{"formula": "a single B adatom on Fe(100)", "xc": "transition-state theory on RPBE", "remark": "the same calculation in r2SCAN+rVV10 missed its lab check on barriers", "surface-diffusion hop rate per path, lowest-barrier direction, 25 °C [s⁻¹]": 1e-09, "surface-diffusion hop rate per path, lowest-barrier direction, 100 °C [s⁻¹]": 2.9e-05, "surface-diffusion hop rate per path, lowest-barrier direction, 250 °C [s⁻¹]": 3.5, "surface-diffusion hop rate per path, lowest-barrier direction, 400 °C [s⁻¹]": 2400}
{"formula": "isolated Pt adatom on two pseudomorphic Ag layers grown on Pt(111)", "xc": "transition-state theory on r2SCAN+rVV10 with PBEsol's prefactor", "remark": "not checked against measurements; the program warned about an electronic state; the slab's magnetism may be an artefact; the added element's arrangement is assumed; only a scale, as the barrier is under 3 kT", "surface-diffusion hop rate per path, lowest-barrier direction, 25 °C [s⁻¹]": 2.1e+11, "surface-diffusion hop rate per path, lowest-barrier direction, 100 °C [s⁻¹]": 3.2e+11, "surface-diffusion hop rate per path, lowest-barrier direction, 250 °C [s⁻¹]": 5.3e+11, "surface-diffusion hop rate per path, lowest-barrier direction, 400 °C [s⁻¹]": 6.9e+11}
{"formula": "a single Ta adatom on monolayer WS2", "xc": "transition-state theory on PBEsol with r2SCAN+rVV10's prefactor", "remark": "the same calculation in r2SCAN+rVV10 missed its lab check on barriers; a closer site of lower spin may have been missed; the adatom is metastable, as it's lower once it enters or rearranges the surface", "surface-diffusion hop rate per path, lowest-barrier direction, 25 °C [s⁻¹]": 0.016, "surface-diffusion hop rate per path, lowest-barrier direction, 100 °C [s⁻¹]": 13, "surface-diffusion hop rate per path, lowest-barrier direction, 250 °C [s⁻¹]": 29000, "surface-diffusion hop rate per path, lowest-barrier direction, 400 °C [s⁻¹]": 2.1e+06}
{"formula": "adsorbed Mn monomer on Cu(110) stretched biaxially by 1.5%", "xc": "transition-state theory on PBEsol with r2SCAN+rVV10's prefactor", "remark": "not checked against measurements", "surface-diffusion hop rate per path, lowest-barrier direction, 25 °C [s⁻¹]": 5e+09, "surface-diffusion hop rate per path, lowest-barrier direction, 100 °C [s⁻¹]": 1.6e+10, "surface-diffusion hop rate per path, lowest-barrier direction, 250 °C [s⁻¹]": 6.4e+10}
{"formula": "one adsorbed Os atom on an W(100) substrate", "xc": "transition-state theory on r2SCAN+rVV10", "remark": "this method missed its lab check on barriers; the slab's magnetism may be an artefact", "surface-diffusion hop rate per path, lowest-barrier direction, 25 °C [s⁻¹]": 1.3e-20, "surface-diffusion hop rate per path, lowest-barrier direction, 100 °C [s⁻¹]": 3.7e-14, "surface-diffusion hop rate per path, lowest-barrier direction, 250 °C [s⁻¹]": 8.9e-07, "surface-diffusion hop rate per path, lowest-barrier direction, 400 °C [s⁻¹]": 0.011}
{"formula": "a single Re adatom on bare α-Al2O3(0001)", "xc": "transition-state theory on rev-vdW-DF2 with r2SCAN+rVV10's prefactor", "remark": "the same calculation in r2SCAN+rVV10 missed its lab check on barriers", "surface-diffusion hop rate per path, lowest-barrier direction, 25 °C [s⁻¹]": 3.6e+08, "surface-diffusion hop rate per path, lowest-barrier direction, 100 °C [s⁻¹]": 1.9e+09, "surface-diffusion hop rate per path, lowest-barrier direction, 250 °C [s⁻¹]": 1.3e+10, "surface-diffusion hop rate per path, lowest-barrier direction, 400 °C [s⁻¹]": 3.8e+10}
{"formula": "a single Pt adatom on Al(111) under 1.5% of biaxial tension", "xc": "transition-state theory on r2SCAN+rVV10", "remark": "not checked against measurements; the adatom is metastable, as it's lower once it enters or rearranges the surface; the prefactor is assumed, and may be tenfold off; only a scale, as the barrier is under 3 kT", "surface-diffusion hop rate per path, lowest-barrier direction, 25 °C [s⁻¹]": 3.4e+11, "surface-diffusion hop rate per path, lowest-barrier direction, 100 °C [s⁻¹]": 7.5e+11, "surface-diffusion hop rate per path, lowest-barrier direction, 250 °C [s⁻¹]": 2.1e+12, "surface-diffusion hop rate per path, lowest-barrier direction, 400 °C [s⁻¹]": 3.8e+12}
{"formula": "one adsorbed B atom on an Rh(111) substrate", "xc": "transition-state theory on r2SCAN+rVV10 with PBEsol's prefactor", "remark": "this method missed its lab check on barriers; the slab's magnetism may be an artefact", "surface-diffusion hop rate per path, lowest-barrier direction, 25 °C [s⁻¹]": 44000, "surface-diffusion hop rate per path, lowest-barrier direction, 100 °C [s⁻¹]": 2.1e+06, "surface-diffusion hop rate per path, lowest-barrier direction, 250 °C [s⁻¹]": 1.7e+08, "surface-diffusion hop rate per path, lowest-barrier direction, 400 °C [s⁻¹]": 2e+09}
{"formula": "single Fe adatom on diamond(111):H with every top C atom bearing one H", "xc": "transition-state theory on rev-vdW-DF2", "remark": "the same calculation in r2SCAN+rVV10 missed its lab check on barriers; the prefactor is assumed, and may be tenfold off; only a scale, as the barrier is under 3 kT", "surface-diffusion hop rate per path, lowest-barrier direction, 25 °C [s⁻¹]": 6e+12, "surface-diffusion hop rate per path, lowest-barrier direction, 100 °C [s⁻¹]": 7.5e+12, "surface-diffusion hop rate per path, lowest-barrier direction, 250 °C [s⁻¹]": 1.1e+13, "surface-diffusion hop rate per path, lowest-barrier direction, 400 °C [s⁻¹]": 1.4e+13}
{"formula": "a single Re adatom on Au(111)", "xc": "transition-state theory on r2SCAN+rVV10", "remark": "this method missed its lab check on barriers", "surface-diffusion hop rate per path, lowest-barrier direction, 25 °C [s⁻¹]": 1.6e+10, "surface-diffusion hop rate per path, lowest-barrier direction, 100 °C [s⁻¹]": 4.2e+10}
{"formula": "a single Y adatom on Pd(100)", "xc": "transition-state theory on PBEsol", "remark": "the same calculation in r2SCAN+rVV10 missed its lab check on barriers", "surface-diffusion hop rate per path, lowest-barrier direction, 25 °C [s⁻¹]": 2.1, "surface-diffusion hop rate per path, lowest-barrier direction, 100 °C [s⁻¹]": 550, "surface-diffusion hop rate per path, lowest-barrier direction, 250 °C [s⁻¹]": 310000, "surface-diffusion hop rate per path, lowest-barrier direction, 400 °C [s⁻¹]": 1e+07}
{"formula": "a single W adatom on Zn(0001)", "xc": "transition-state theory on RPBE with r2SCAN+rVV10's prefactor", "remark": "the same calculation in r2SCAN+rVV10 missed its lab check on barriers", "surface-diffusion hop rate per path, lowest-barrier direction, 25 °C [s⁻¹]": 2.5e-05, "surface-diffusion hop rate per path, lowest-barrier direction, 100 °C [s⁻¹]": 0.075, "surface-diffusion hop rate per path, lowest-barrier direction, 250 °C [s⁻¹]": 700, "surface-diffusion hop rate per path, lowest-barrier direction, 400 °C [s⁻¹]": 110000}
{"formula": "single Al adatom on bare W-terminated WC(0001)", "xc": "transition-state theory on rev-vdW-DF2 with r2SCAN+rVV10's prefactor", "remark": "the same calculation in r2SCAN+rVV10 missed its lab check on barriers", "surface-diffusion hop rate per path, lowest-barrier direction, 25 °C [s⁻¹]": 1.1e+10, "surface-diffusion hop rate per path, lowest-barrier direction, 100 °C [s⁻¹]": 3.4e+10, "surface-diffusion hop rate per path, lowest-barrier direction, 250 °C [s⁻¹]": 1.3e+11}
{"formula": "adsorbed Al monomer on Ta(110) stretched biaxially by 1.5%", "xc": "transition-state theory on r2SCAN+rVV10", "remark": "not checked against measurements", "surface-diffusion hop rate per path, lowest-barrier direction, 25 °C [s⁻¹]": 61000, "surface-diffusion hop rate per path, lowest-barrier direction, 100 °C [s⁻¹]": 2.4e+06, "surface-diffusion hop rate per path, lowest-barrier direction, 250 °C [s⁻¹]": 1.6e+08, "surface-diffusion hop rate per path, lowest-barrier direction, 400 °C [s⁻¹]": 1.6e+09}
{"formula": "one Cr atom adsorbed on clean p(2×2)-reconstructed Si(100) with asymmetric dimers", "xc": "transition-state theory on PBEsol with r2SCAN+rVV10's prefactor", "remark": "the same calculation in r2SCAN+rVV10 missed its lab check on barriers; the adatom is metastable, as it's lower once it enters or rearranges the surface; probably depends on the cell's size", "surface-diffusion hop rate per path, lowest-barrier direction, 25 °C [s⁻¹]": 99, "surface-diffusion hop rate per path, lowest-barrier direction, 100 °C [s⁻¹]": 13000, "surface-diffusion hop rate per path, lowest-barrier direction, 250 °C [s⁻¹]": 3.2e+06, "surface-diffusion hop rate per path, lowest-barrier direction, 400 °C [s⁻¹]": 6.9e+07}
{"formula": "one adsorbed Ag atom on an Mg(0001) substrate", "xc": "transition-state theory on RPBE with r2SCAN+rVV10's prefactor", "remark": "the same calculation in r2SCAN+rVV10 missed its lab check on barriers; only a scale, as the barrier is under 3 kT", "surface-diffusion hop rate per path, lowest-barrier direction, 25 °C [s⁻¹]": 3.4e+11, "surface-diffusion hop rate per path, lowest-barrier direction, 100 °C [s⁻¹]": 4.5e+11, "surface-diffusion hop rate per path, lowest-barrier direction, 250 °C [s⁻¹]": 6.1e+11, "surface-diffusion hop rate per path, lowest-barrier direction, 400 °C [s⁻¹]": 7.3e+11}
{"formula": "a single Mn adatom on Ir(111) under 1.5% of biaxial compression", "xc": "transition-state theory on PBEsol with r2SCAN+rVV10's prefactor", "remark": "not checked against measurements", "surface-diffusion hop rate per path, lowest-barrier direction, 25 °C [s⁻¹]": 1.4e+09, "surface-diffusion hop rate per path, lowest-barrier direction, 100 °C [s⁻¹]": 6.2e+09, "surface-diffusion hop rate per path, lowest-barrier direction, 250 °C [s⁻¹]": 3.4e+10, "surface-diffusion hop rate per path, lowest-barrier direction, 400 °C [s⁻¹]": 8.8e+10}
{"formula": "a single Sn adatom on 4H-SiC(0001), with one H on each top Si atom", "xc": "transition-state theory on PBEsol with r2SCAN+rVV10's prefactor", "remark": "the same calculation in r2SCAN+rVV10 missed its lab check on barriers", "surface-diffusion hop rate per path, lowest-barrier direction, 25 °C [s⁻¹]": 8.1e+09, "surface-diffusion hop rate per path, lowest-barrier direction, 100 °C [s⁻¹]": 1.9e+10}
{"formula": "single Ag adatom on the uncovered anatase TiO₂(101) surface", "xc": "transition-state theory on rev-vdW-DF2 with r2SCAN+rVV10's prefactor", "remark": "the same calculation in r2SCAN+rVV10 missed its lab check on barriers", "surface-diffusion hop rate per path, lowest-barrier direction, 25 °C [s⁻¹]": 340, "surface-diffusion hop rate per path, lowest-barrier direction, 100 °C [s⁻¹]": 43000, "surface-diffusion hop rate per path, lowest-barrier direction, 250 °C [s⁻¹]": 1e+07, "surface-diffusion hop rate per path, lowest-barrier direction, 400 °C [s⁻¹]": 2.2e+08}
{"formula": "lone iron adatom on a hexagonal BN monolayer", "xc": "transition-state theory on PBEsol with r2SCAN+rVV10's prefactor", "remark": "the same calculation in r2SCAN+rVV10 missed its lab check on barriers", "surface-diffusion hop rate per path, lowest-barrier direction, 25 °C [s⁻¹]": 5.2e+10}